trigonal ZrMo2O8 [P-3m1], freestanding sheet, 1 ML by r2SCAN+D3(BJ) => CBM effective mass 0.66 m_0
monoclinic Al2InGaP4 [Pm] by SCAN => average volume per atom 21.5 Å^3/atom
GaAlNP [P3m1], (11-20) surface, 5.3 Å film by DFT (PBE) (remark: doubtful: it includes the strain energy of another functional's geometry) => E_surf 0.64 J m⁻²
delafossite LaCuO2 [R-3m], (11-20) surface, 3.9 Å film by PET-OMat-S (machine-learned potential) => E_surf 0.59 J m⁻²